DFT results

* Na3PO4 in I-42m, No. 121: AM05 conduction-band effective mass 0.50 mₑ
* MgCd2Te3 in C2, No. 5, [100]–[010] shear strain: +3%: optB88-vdW conduction-band effective mass 0.08 mₑ
* LaScAg2Cd2As4 in P3m1, No. 156, lattice parameters set to LaScAg2Cd2P4 values: PBEsol (remark: doubtful: the gap is so narrow that the bands may be inverted) conduction-band effective mass 0.35 mₑ
* Bi2WO6 in C2/m, -3% biaxial strain in the (100) plane, other dimensions held: PBEsol conduction-band effective mass 1.51 mₑ